Within RPBE//r2SCAN+rVV10, the reaction HI(g) → I(surface) + 1/2 H2(g) on TiN(100) + 8.4 I/nm² (adsorbed on the bare surface) (0.71 nm² cell) (remark: not checked against measurements) is found to have a ΔE_r averaged over coverage from 0 to this value of -0.54 eV.
Ni/WC(0001) (W-terminated, clean), single adatom was studied in transition-state theory on r2SCAN+rVV10 (remark: this method missed its lab check on barriers), where its hopping rate per path in the easiest direction at 25 °C equals 1.7e+06 s⁻¹, its hopping rate per path in the easiest direction at 100 °C equals 3.1e+07 s⁻¹, its hopping rate per path in the easiest direction at 250 °C equals 8.9e+08 s⁻¹ and its hopping rate per path in the easiest direction at 400 °C equals 5.7e+09 s⁻¹.